Simulation summary

| Compound | System | Functional | Remark | Result |
|---|---|---|---|---|
| Cl substituting for W at the (103)[010] symmetric tilt grain boundary in C11b WSi2 | substituting for W 0.2 Å from the boundary plane, one solute atom per 1.00 nm² | r²SCAN | not checked against measurements | energy change on moving the solute from a substitutional site in bulk WSi2 to the segregation site -0.36 eV |
| Al substituting for Si at the coincidence interface of tetragonal WSi2(110) with Ti-terminated TiN(111) | substituting on the most compressed Si site, one solute atom per 0.71 nm², matched at 4:9 surface cells, rotated by 0.2°, TiN strained by 1.2% and 0.4% | r²SCAN | not checked against measurements; an idealized interface, with no sites tried inside the TiN | energy change on moving the solute from a substitutional site in bulk WSi2 to the segregation site 0.42 eV |
| B-for-Si substitution at the CSL interface of tetragonal WSi2(110) and WC-type TaN(0001) (Ta-terminated) | interfacial solute density of one atom per 0.71 nm², 4:9 surface cells in coincidence at 0.2°, TaN side strained by 3.1% and 2.3% | PBEsol | not checked against measurements; an idealized interface, with no sites tried inside the TaN | segregation energy at the most stable site, relative to a substitutional site in bulk WSi2 (negative = favorable segregation) -0.89 eV |